Calculated properties

At the PBEsol level, TlHgInBr5Cl in P1, triclinic shows a mean electronic relative permittivity of 4.415 and a long-wavelength refractive index (mean over directions) of 2.101.

According to PBEsol, CsRbLi2Cd2Te4 in C222, orthorhombic has a mean electronic relative permittivity of 6.154 and a long-wavelength refractive index (mean over directions) of 2.481.

According to EV93, SnSiO4 in P63mc has a mean electronic relative permittivity of 2.160, a long-wavelength refractive index (mean over directions) of 1.470 and a birefringence (extraordinary less ordinary index) of 0.000.

At the PBEsol level, Ba3RaTe4 in Pm-3m, cubic shows a mean electronic relative permittivity of 6.167, a long-wavelength refractive index (mean over directions) of 2.483 and a birefringence (extraordinary less ordinary index) of 0.000.

At the r2SCAN level, Sn2GeSi3N8 in Cc, monoclinic shows a mean electronic relative permittivity of 4.683 and a long-wavelength refractive index (mean over directions) of 2.164.

According to EV93, K2LaO6I in Fm-3m, cubic has a mean electronic relative permittivity of 3.535, a long-wavelength refractive index (mean over directions) of 1.880 and a birefringence (extraordinary less ordinary index) of 0.000.

According to PBEsol, AgZnPS4 in I-4, tetragonal has a mean electronic relative permittivity of 6.205, a long-wavelength refractive index (mean over directions) of 2.491 and a birefringence (extraordinary less ordinary index) of 0.036.

According to PBEsol, Cs2IBr3F2 in I4mm, tetragonal has a mean electronic relative permittivity of 3.324 and a long-wavelength refractive index (mean over directions) of 1.823.

At the PBEsol level, La2C2N4ClF in Pm, monoclinic shows a mean electronic relative permittivity of 4.538 and a long-wavelength refractive index (mean over directions) of 2.130.

According to PBEsol, Li4SO in P4/mmm, tetragonal has a mean electronic relative permittivity of 3.663, a long-wavelength refractive index (mean over directions) of 1.914 and a birefringence (extraordinary less ordinary index) of 0.010.

At the r2SCAN level, Sn2GeSiO8 in P2/m, monoclinic shows a mean electronic relative permittivity of 3.933 and a long-wavelength refractive index (mean over directions) of 1.983.

At the PBEsol level, Cu2Al2STe3 in C2, monoclinic (remark: doubtful) shows a mean electronic relative permittivity of 9.540 and a long-wavelength refractive index (mean over directions) of 3.089.

According to PBEsol, KInCl3 in R3, rhombohedral has a mean electronic relative permittivity of 3.542 and a long-wavelength refractive index (mean over directions) of 1.882.

According to PBEsol, Cs2HfBr4ClI in I4mm, tetragonal has a mean electronic relative permittivity of 3.542, a long-wavelength refractive index (mean over directions) of 1.882 and a birefringence (extraordinary less ordinary index) of 0.009.

According to PBEsol, Ra2LuSbO6 in Fm-3m has a mean electronic relative permittivity of 4.530, a long-wavelength refractive index (mean over directions) of 2.128 and a birefringence (extraordinary less ordinary index) of 0.000.

According to AK13, CsAuZnSe2 in Cmme, orthorhombic has a mean electronic relative permittivity of 4.635 and a long-wavelength refractive index (mean over directions) of 2.153.